According to DFT (r2SCAN), PtNi2In4 [R-3m] (-1.5% uniaxial strain along [0001]) has an average lateral strain of 0.627 %.

According to rev-vdW-DF2, Ge2TeSe [P4/mmm] has a cell volume per atom of 25 Å³/atom.

At the LAK level, Co7CuN2 [P4/mmm] (remark: doubtful: it includes the strain energy of another functional's geometry) shows an enthalpy of formation of 0.1 eV atom⁻¹.

At the DFT (PBEsol) level, Sr2PtAl [R3m] ((0001) biaxial strain, ε = +1.2%) shows a cell volume per atom of 33 Å³/atom.

According to DFT (LDA), Pb2AuO2I [R-3m] has a lowest ω_opt(Γ) (< 0 if imaginary) of 30.84 cm^-1.

According to rev-vdW-DF2, Mn5Al6 [Immm] has a net spin moment of 1.1 μB/atom.

According to PET-OMat-S (machine-learned potential), Ta2Zn3Al3 [Pmmm] has a bulk modulus of 127 GPa.

At the DFT (PBEsol) level, Hf2IrSi2 [P4/mbm] (remark: without LO-TO splitting) shows a maximum zone-center phonon frequency (no LO-TO splitting) of 475 cm^-1.